{"formula": "BaCa3Pd", "sg": "Pm-3m", "xc": "DFT-LDA", "speed of sound (longitudinal, polycrystalline) [km s⁻¹]": 3.591, "transverse acoustic velocity vT in polycrystalline form [km s⁻¹]": 1.885, "Debye temperature from elastic constants [K]": 191.3}
{"formula": "cubic IrPt3Si8", "sg": "Pm-3m", "xc": "MACE-MPA-0 (machine-learned potential)", "speed of sound (longitudinal, polycrystalline) [km s⁻¹]": 4.811, "transverse acoustic velocity vT in polycrystalline form [km s⁻¹]": 1.891, "Debye temperature from elastic constants [K]": 252.0}
{"formula": "orthorhombic Yb2Ag3RuSi4", "sg": "C222", "xc": "DFT (PBEsol)", "speed of sound (longitudinal, polycrystalline) [km s⁻¹]": 4.615, "transverse acoustic velocity vT in polycrystalline form [km s⁻¹]": 2.476, "Debye temperature from elastic constants [K]": 318.0}
{"formula": "tetragonal HfCo2Au", "sg": "P4/mmm", "xc": "DFT (PBEsol)", "speed of sound (longitudinal, polycrystalline) [km s⁻¹]": 4.917, "transverse acoustic velocity vT in polycrystalline form [km s⁻¹]": 2.750, "Debye temperature from elastic constants [K]": 379.7}